At the r2SCAN level, orthorhombic AuGaLaZn2 in #44 shows a hyperbolic spectral bandwidth Δ(ħω) of 0.00 eV and an interband ε_2 averaged over 800–2500 nm of 35.

According to r2SCAN, tetragonal BaIrO4Sr in #107 has a hyperbolic spectral bandwidth Δ(ħω) of 0.91 eV and an interband ε_2 averaged over 800–2500 nm of 0.18.

According to r2SCAN, monoclinic CuLa8Si2 in #12 has a hyperbolic spectral bandwidth Δ(ħω) of 0.00 eV and an interband ε_2 averaged over 800–2500 nm of 50.

According to r2SCAN, tetragonal BaIn4Pt3 in #123 has a hyperbolic spectral bandwidth Δ(ħω) of 0.00 eV and an interband ε_2 averaged over 800–2500 nm of 37.

At the r2SCAN+rVV10 level, Te3Se in P4/mmm shows a hyperbolic spectral bandwidth Δ(ħω) of 0.00 eV and an interband ε_2 averaged over 800–2500 nm of 22.

According to r2SCAN, tetragonal AgAlZr6 in #139 has a hyperbolic spectral bandwidth Δ(ħω) of 0.00 eV and an interband ε_2 averaged over 800–2500 nm of 39.

According to r2SCAN, hexagonal BaIn4Mg6 in #187 has a hyperbolic spectral bandwidth Δ(ħω) of 0.00 eV and an interband ε_2 averaged over 800–2500 nm of 46.

According to r2SCAN, TiCuZnIn in Pmmm has a hyperbolic spectral bandwidth Δ(ħω) of 0.00 eV and an interband ε_2 averaged over 800–2500 nm of 43.

According to r2SCAN, rhombohedral AgAl2Zn2 in #166 has a hyperbolic spectral bandwidth Δ(ħω) of 0.00 eV and an interband ε_2 averaged over 800–2500 nm of 98.

At the r2SCAN level, BaCu2 in I41/amd shows a hyperbolic spectral bandwidth Δ(ħω) of 0.00 eV and an interband ε_2 averaged over 800–2500 nm of 29.

At the r2SCAN level, rhombohedral Al9Ca5 in #166 shows a hyperbolic spectral bandwidth Δ(ħω) of 0.00 eV and an interband ε_2 averaged over 800–2500 nm of 38.

At the r2SCAN level, monoclinic Ag2Al4La3 in #12 shows a hyperbolic spectral bandwidth Δ(ħω) of 0.00 eV and an interband ε_2 averaged over 800–2500 nm of 33.

According to r2SCAN, monoclinic AgHgLi3 in #15 has a hyperbolic spectral bandwidth Δ(ħω) of 0.00 eV and an interband ε_2 averaged over 800–2500 nm of 29.

According to r2SCAN, Ca5RhPd4 in P4/mmm has a hyperbolic spectral bandwidth Δ(ħω) of 0.00 eV and an interband ε_2 averaged over 800–2500 nm of 37.

At the r2SCAN level, Sc5Hf3N8 in R-3m shows a hyperbolic spectral bandwidth Δ(ħω) of 0.00 eV and an interband ε_2 averaged over 800–2500 nm of 0.85.

According to r2SCAN, orthorhombic CaCu10La in #47 has a hyperbolic spectral bandwidth Δ(ħω) of 0.00 eV and an interband ε_2 averaged over 800–2500 nm of 42.